Compound	Space group	System	Functional	Calculated band gap E_g [eV]	measured
YAu2Cd	Fm-3m	-	r2SCAN meta-GGA	0.00	-
Y2O3	P-3m1	constrained to the La2O3 lattice	DFT (PBEsol)	3.47	unstrained Y2O3 (cubic, Ia-3): band gap = 5.6 eV
RbH8AlN4	P4/n	-	r2SCAN meta-GGA	3.81	-
tetragonal SiS2	I-42d	biaxially strained by +1.6% in the (001) plane, cell otherwise fixed	HSE06@PBE	4.44	-